Calculated properties

Crystal	Space group	Case	Method	Remark	Formation energy [eV atom⁻¹]
ordered Cd0.75Zn0.25O	No. 12	-	PBE	-	-1.04
YLuB4C4	No. 83	-	PBEsol	-	-0.47
thorium oxyselenide (ThOSe)	No. 129	-	LDA	doubtful: it includes the strain energy of another functional's geometry	-3.17
1T-hafnium disulfide	No. 164	-	optB88-vdW	doubtful: it includes the strain energy of another functional's geometry	-1.81
CdHgTe2	Cm	-	r2SCAN	-	-0.37
lanthanum scandate (LaScO3)	No. 11	-	PBEsol	doubtful: it includes the strain energy of another functional's geometry	-3.53
Cu2SeSO8	No. 38	-	PBEsol	-	-0.87
CoNiSi2	Pmc21	-	MACE-MPA-0 (machine-learned potential)	-	-0.53
SbGaSe2Te	No. 160	2D form, 1-layer	PET-MAD-S 1.6 (machine-learned potential)	doubtful: it includes the strain energy of another functional's geometry	-0.31
BaLiTeF	No. 129	-	SevenNet-l3i5+D3(BJ) (machine-learned potential)	-	-2.38
Ta2W2Mo	Cm	-	r²SCAN+rVV10	doubtful: it includes the strain energy of another functional's geometry	-0.08
Sc4In2AlGaN8	No. 42	-	r2SCAN	-	-1.21
Zr2Ti2CrN5	Immm	-	SevenNet-0 (machine-learned potential)	-	-1.43
Li4C2P3N	No. 38	-	LDA	doubtful: it includes the strain energy of another functional's geometry	-0.11
HfMo2TiO8	No. 47	-	MS2	doubtful: it includes the strain energy of another functional's geometry	-2.62
Si3P4	P63/m	-	PET-OMAD-S (machine-learned potential)	-	0.06
RuRhO4	P21/c	-	optB88-vdW	doubtful: it includes the strain energy of another functional's geometry	-1.24
Al3InN2P2	No. 160	-	SevenNet-l3i5 (machine-learned potential)	-	-0.50
TiWAl3Sn	Fdd2	-	revTPSS	doubtful: it includes the strain energy of another functional's geometry	0.06
Ga5SbP3As	No. 1	-	PET-OMat-S+D3(BJ) (machine-learned potential)	-	-0.30
AlB3P2As2	No. 160	-	LDA	-	-0.14
Si3GeCSn	No. 8	-	rSCAN	doubtful: it includes the strain energy of another functional's geometry	0.39
WMo2S6	Cm	-	PBE+D3(BJ)	-	-0.99
ZrTiSi4	Pmmn	-	PBEsol	doubtful: it includes the strain energy of another functional's geometry	-0.71
TaMoCN	No. 156	-	PET-MAD-S 1.6 (machine-learned potential)	-	-0.49
Al2B2Sb3P	No. 42	-	PBEsol	-	0.20
Ge2SiC	R3m	-	LDA	-	0.54
NbFeCoSi	No. 216	-	PBEsol	-	-0.45
RhCo4	No. 71	-	PBEsol	-	0.06
GaNb4Se8	No. 216	-	PBEsol	-	-0.85
SnSiO4	C2	-	r2SCAN	doubtful: it includes the strain energy of another functional's geometry	-2.23
MgCdPb2O4	No. 107	-	r2SCAN	doubtful: it includes the strain energy of another functional's geometry	-1.45